gas-phase ion-pair formation e⁻ + PtMe2(PMe3) → PtMe2⁻ + PMe3⁺ + e⁻ | ωB97M-V//ωB97X-D3(BJ) (remark: not checked against measurements) | thermochemical threshold energy at 0 K: 8.58 eV